First-principles data

the reaction CHC(CF3)(O)O* → CF3C(O)O* + CH* on Ir(100) / RPBE//rev-vdW-DF2 / activation barrier from the adsorbed reactant: 0.46 eV
reaction Al(CH3)2Cl* → Al(CH3)2* + Cl* on Al-terminated RuAl(100) precovered with 1.9 dmbd per nm², 1.61 nm² cell, dmbd: 2,3-dimethylbutadiene / RPBE//rev-vdW-DF2 (remark: the barrier may be too high, as the path starts above the reactants' lowest state; the saddle has no imaginary mode on a rigid slab) / activation barrier from the adsorbed reactant: 0.20 eV / energy of the transition state relative to the gas-phase reactant: 0.16 eV
surface reaction SiH2Cl2_ad → SiHCl2_ad + H_ad on Si-terminated WSi2(112) (tetragonal phase) in the presence of 12.9 coadsorbed O per nm², supercell area of 1.24 nm² / optB88-vdW//rev-vdW-DF2 (remark: the same calculation in rev-vdW-DF2 missed its lab check on clean surfaces' barriers; the surface itself rearranges; the barrier may be too high, as the path starts above the reactants' lowest state; the layer rearranges into a higher form than its reference, and a lower one may exist; may include a further rebuilding of the surface) / activation barrier from the adsorbed reactant: 2.05 eV / reverse activation barrier from the separately adsorbed products: 2.30 eV
reaction SiHC(CH3)(NCH3)2* → Me-amd* + SiH* on Ni/Si-terminated NiSi(010) (axes b < a < c), Me-amd: N,N'-dimethylacetamidinate / optB88-vdW//rev-vdW-DF2 (remark: the same calculation in rev-vdW-DF2 missed its lab check) / activation barrier from the adsorbed reactant: 0.33 eV